First-principles data

* B6P2AsSb3 in P3m1: DFT (r2SCAN) D_calc 5.159 g/cc, average nearest-neighbour interatomic distance 2.082 Å, lattice parameter along the a axis 3.486 Å, unit cell dimension c 17.35 Å, average of the 4 shortest interatomic distances from the B site 2.148 Å